{"formula": "Ba2CuNbO6", "sg": "I4_1/amd, No. 141", "xc": "r2SCAN", "formation energy from the elements [eV/atom]": -2.5}
{"formula": "Fe2SiTa3", "sg": "Cmcm, No. 63", "xc": "r2SCAN", "formation energy from the elements [eV/atom]": -0.3}
{"formula": "Cd2Ge3MgP6", "sg": "I-42d, No. 122", "xc": "HSE06", "formation energy from the elements [eV/atom]": -0.2}
{"formula": "In6O8(O2)", "sg": "P21/c", "xc": "r2SCAN", "formation energy from the elements [eV/atom]": -1.6}
{"formula": "CuGaO5V", "sg": "Pnma, No. 62", "xc": "r2SCAN+U", "formation energy from the elements [eV/atom]": -1.9}
{"formula": "O3Ti2", "sg": "Ia-3, No. 206", "xc": "r2SCAN", "formation energy from the elements [eV/atom]": -3.1, "experiment": "O3Ti2 (R-3c): formation enthalpy -1521.9 kJ/mol"}
{"formula": "Bi2O6U", "sg": "Immm, No. 71", "xc": "r2SCAN", "formation energy from the elements [eV/atom]": -2.2}
{"formula": "Fe17Ti6O32", "sg": "P1", "xc": "r2SCAN+U", "formation energy from the elements [eV/atom]": -2.1}